DFT results

formula, space group, case, functional, remark, result
Zn2SnSiP4, "I-4, tetragonal", "germanium atom occupying a silicon lattice site, sublattice concentration 1/5", r2SCAN meta-GGA, -, lattice constant a 5.518 Å; c-axis length 10.93 Å; average distance from the impurity site to the 4 nearest atoms 2.337 Å; atomic volume change ΔΩ/Ω0 0.514 %
Ti2CoGa3, "P6_3/mmc, hexagonal", -, GGA-PBEsol, -, bulk modulus B0 149 GPa
MgPbBr4, "P2/m, monoclinic", -, MACE-MPA-0+D3(BJ) (machine-learned potential), -, lowest zone-center optical phonon frequency (negative if imaginary) 43.11 cm⁻¹
Ge2C, "P2_1, monoclinic", "neutral vacant carbon site (site 2 of 2), Ge-rich case, periodic cell with 24 atoms", PET-MAD-S 1.6 (machine-learned potential), -, E_f 2.3 eV
Bi4CN35, "P1, triclinic", -, MS-PBEl, -, largest local magnetic moment (spin contribution) 0.369 μB
AgBC4N4, "P-43m, cubic", -, GGA-PBEsol, -, median photon energy of the optical transitions 7.554 eV
Pb2Sn8SeSTe8, "Cmmm, orthorhombic", -, MACE-MPA-0 (machine-learned potential), -, polycrystalline transverse sound velocity 1.734 km s⁻¹; Debye characteristic temperature from elastic data 181.3 K
CoSn, Pm-3m, -, GGA-PBEsol, -, "DOS within ~0.4 eV of EF 0.770 states/eV per atom; spin polarisation near the Fermi level -41.30 %; largest local magnetic moment (spin contribution) 0.620 μB; MCA energy (positive for easy-axis anisotropy) 0.000 meV/atom; MCA energy density (+ easy axis, − easy plane) 0.000 MJ/m³; atomic orbital magnetic moment (most magnetic element) 0.045 μB"
anti-ThCr2Si2-type La2BiO2, -, "calcium atom occupying a lanthanum lattice site, sublattice concentration 1/10", DFT-LDA, -, DOS within ~0.4 eV of EF 0.168 states/eV per atom
TiWCoPt, "Pmmm, orthorhombic", "neutral vacant titanium site, 32 atoms per supercell, pure elements as reference", SevenNet-l3i5 (machine-learned potential), doubtful: it relaxed to a cell whose proportions differ from the given one's by over 8%, E_f 2.6 eV
ZrMo2N3, "P6_3/mcm, hexagonal", "neutral vacant molybdenum site, 36-atom simulation cell", HISS, -, DOS within ~0.4 eV of EF 0.290 states/eV per atom
Y6Ir3Co2NiZn3, "Imm2, orthorhombic", -, r2SCAN meta-GGA, -, atomic volume 19 Å3/atom
Pd2Ni(1 0 0) surface, "C2/m, monoclinic", thickness t = 9.8 Å, DFT-LDA, -, net magnetization 0.5 μB/atom
Ti2FePd9, P4/mmm, "Hf substituting for Ti, 1 in 8", r2SCAN meta-GGA, -, DOS within ~0.4 eV of EF 0.457 states/eV per atom; spin polarisation near the Fermi level -17.87 %; M_tot per cell 18.02 μB; largest local magnetic moment (spin contribution) 3.675 μB
half-Heusler LiMgN, -, "neutral vacant nitrogen site, 48 atoms per supercell, pure elements as reference", GGA-PBEsol, -, E_f 4.4 eV
Na2AgCl3, "I4/mmm, tetragonal", -, AM05, -, bulk modulus B0 28 GPa
BaIrNiAs2, I-4m2, -, GGA-PBEsol, -, DOS within ~0.4 eV of EF 0.801 states/eV per atom
TiNi4P2, "P4_2/mnm, tetragonal", -, r2SCAN+rVV10, -, DOS within ~0.4 eV of EF 0.726 states/eV per atom
Cs2TeI4(1 0 1) surface, "I4/mmm, tetragonal", thickness t = 12.9 Å, HSE06 hybrid DFT, -, specific surface energy 0.0 J m-2
VSn2NbS8, "P2/m, monoclinic", "chlorine atom occupying a sulfur lattice site (site 2 of 4), sublattice concentration 1/16", HISS, -, M_tot per cell 5 μB; largest local magnetic moment (spin contribution) 1.842 μB
Ta2AuAl, I4/mmm, -, PET-MAD-S 1.6 (machine-learned potential), -, lowest zone-center optical phonon frequency (negative if imaginary) 88.39 cm⁻¹
Ba5CaMg4, "P4/mmm, tetragonal", "indium atom occupying a magnesium lattice site (site 2 of 2), sublattice concentration 1/16", r2SCAN meta-GGA, -, substitution energy -1.1 eV
Ti2TaNi2Al5, "P4/mbm, tetragonal", "neutral aluminum on the titanium site, 40-atom simulation cell", GGA-PBEsol, -, DOS within ~0.4 eV of EF 0.621 states/eV per atom
RbAuCl4, "C2/c, monoclinic", "neutral gold self-interstitial, 36-atom simulation cell", r2SCAN meta-GGA, doubtful, M_tot per cell 1 μB; largest local magnetic moment (spin contribution) 0.209 μB
LaCdGa3, "F222, orthorhombic", -, r2SCAN meta-GGA, -, density 7.145 g cm⁻³; mean nearest-neighbor separation 2.723 Å; average bond length from Cd to its 4 closest atoms 2.672 Å
SrCaZr2N4, "Imma, orthorhombic", -, r2SCAN meta-GGA, -, DOS within ~0.4 eV of EF 0.147 states/eV per atom
rock salt MgSe, -, "chromium atom occupying a magnesium lattice site, sublattice concentration 1/16", HSEsol, -, M_tot per cell 4 μB; largest local magnetic moment (spin contribution) 3.750 μB
Ga7P3As4, "R3, rhombohedral", "selenium atom occupying an arsenic lattice site (site 2 of 2), sublattice concentration 1/8", r2SCAN meta-GGA, -, lattice constant a 10.47 Å; c-axis length 9.674 Å; average distance from the impurity site to the 4 nearest atoms 2.553 Å; atomic volume change ΔΩ/Ω0 1.259 %
D019 WIr3, "P6_3/mmc, hexagonal", "lutetium atom occupying a tungsten lattice site, sublattice concentration 1/6", GGA-PBEsol, -, DOS within ~0.4 eV of EF 0.465 states/eV per atom
Sr2Cu(1 0 0) surface, "I4/mmm, tetragonal", thickness t = 9.5 Å, rev-vdW-DF2, doubtful: it includes the strain energy of another functional's geometry, specific surface energy 0.7 J m-2
Cs2SnBrI3, "Immm, orthorhombic", -, HISS, -, calculated band gap 1.6 eV
TaGaOCl4, -, 2D sheet, HISS, -, electron affinity (EA) 4.7 eV